Calculations on BiNb2O6F [Imma] with HSE yield a theoretical minimum vertical gap between the valence and conduction bands of 3.58 eV and a theoretical electronic band gap Eg with SOC included of 3.15 eV. Calculations on AlLiO8Si3 [P-1] with HSE yield a theoretical band gap Eg of 7.22 eV.